Calculated properties

- reaction H2* → 2 H* on Ru(0001) precovered with 0.6 cymene per nm², 1.59 nm² cell, cymene: p-cymene: rev-vdW-DF2 (remark: this method missed its lab check on clean surfaces' barriers) ETS − EIS, with the adsorbed reactant as initial state 0.01 eV, reverse reaction barrier with respect to separately adsorbed products 0.65 eV, ETS relative to the gas-phase reactant -0.47 eV
- cleavage of a bond to H in SiHOCH(CH2N(CH3)2)(CH3)* forming SiOCH(CH2N(CH3)2)(CH3)* and H* on NiSi(111) terminated by a mixed Ni/Si layer: r²SCAN+rVV10//rev-vdW-DF2 (remark: the same calculation in rev-vdW-DF2 missed its lab check; the surface itself rearranges; the saddle has no imaginary mode on a rigid slab) ETS − EIS, with the adsorbed reactant as initial state 0.35 eV
- dissociation of adsorbed CH3OH into adsorbed CH2OH and H on Mo(111): RPBE//rev-vdW-DF2 ETS − EIS, with the adsorbed reactant as initial state 0.92 eV, ETS relative to the gas-phase reactant 0.53 eV
- the reaction cyclo[CCCH2CHCHCHCHCH]* → cyclo[CCCH2CCHCHCHCH]* + H* on Al/Ir-terminated IrAl(110): rev-vdW-DF2 (remark: this method missed its lab check) ETS − EIS, with the adsorbed reactant as initial state 1.35 eV
- dissociation of adsorbed HCOOH into adsorbed HCOO and H on Rh(111): optB88-vdW//rev-vdW-DF2 (remark: the same calculation in rev-vdW-DF2 missed its lab check) ETS − EIS, with the adsorbed reactant as initial state 0.41 eV, ETS relative to the gas-phase reactant -0.36 eV
- Al(CH3)F(ads) → Al(CH3)(ads) + F(ads) on CoAl(110) with mixed Al/Co termination: r²SCAN+rVV10//rev-vdW-DF2 (remark: the same calculation in rev-vdW-DF2 missed its lab check; the slab's lower magnetic state isn't used) ETS − EIS, with the adsorbed reactant as initial state 0.51 eV
- bond scission of adsorbed CH2C(C)CH that gives CH2CC* and CH* on the Al-terminated (100) surface of RuAl: RPBE//rev-vdW-DF2 ETS − EIS, with the adsorbed reactant as initial state 1.27 eV
- CH3N* → CH3* + N* on the Si-terminated C54-TiSi2(111) surface: r²SCAN+rVV10//rev-vdW-DF2 (remark: the same calculation in rev-vdW-DF2 missed its lab check) ETS − EIS, with the adsorbed reactant as initial state 1.64 eV
- HCHO* decomposition to CH2* + O* over Mo/N-terminated β-Mo2N(001): r²SCAN+rVV10//rev-vdW-DF2 (remark: the same calculation in rev-vdW-DF2 missed its lab check) ETS − EIS, with the adsorbed reactant as initial state 1.11 eV, ETS relative to the gas-phase reactant -1.43 eV
- reaction TiCpNCl* → TiCpN* + Cl* on N/Ti-terminated TiN(100): RPBE//rev-vdW-DF2 ETS − EIS, with the adsorbed reactant as initial state 1.07 eV
- the reaction CHCHO* → CHCO* + H* on Cu(111): optB88-vdW//rev-vdW-DF2 (remark: the same calculation in rev-vdW-DF2 missed its lab check) ETS − EIS, with the adsorbed reactant as initial state 1.05 eV
- reaction Ir(acac)(CO)2* → Ir(CO)2* + acac* on Si-terminated IrSi(011) (axes b < a < c), acac: acetylacetonate: optB88-vdW//rev-vdW-DF2 (remark: the same calculation in rev-vdW-DF2 missed its lab check) ETS − EIS, with the adsorbed reactant as initial state 0.08 eV, ETS relative to the gas-phase reactant -2.56 eV
- the reaction SiH3Cl* → SiH2Cl* + H* on Co/Si-terminated CoSi2(110): optB88-vdW//rev-vdW-DF2 (remark: the same calculation in rev-vdW-DF2 missed its lab check; it probably has a faster way to split; the saddle is mainly another motion than the bond's breaking) ETS − EIS, with the adsorbed reactant as initial state 0.05 eV, ETS relative to the gas-phase reactant -0.44 eV
- AlH2Cl(ads) → AlHCl(ads) + H(ads) on NiAl(110) with mixed Al/Ni termination: r²SCAN+rVV10//rev-vdW-DF2 (remark: the same calculation in rev-vdW-DF2 missed its lab check; the top lies below the separated reactants or products) ETS − EIS, with the adsorbed reactant as initial state -0.04 eV, ETS relative to the gas-phase reactant -2.42 eV
- CH2* → CH* + H* on Ir(111) precovered with 3.9 C/nm², A = 1.03 nm²: r²SCAN+rVV10//rev-vdW-DF2 (remark: the same calculation in rev-vdW-DF2 missed its lab check on clean surfaces' barriers; an adsorbed state may be short-lived; the search may have missed a lower arrangement of the layer; the top lies below the separated reactants or products) ETS − EIS, with the adsorbed reactant as initial state -0.01 eV
- CCHCHC(ads) → CHCHC(ads) + C(ads) on θ-CuAl2(001) with Al termination: optB88-vdW//rev-vdW-DF2 (remark: the same calculation in rev-vdW-DF2 missed its lab check) ETS − EIS, with the adsorbed reactant as initial state 1.17 eV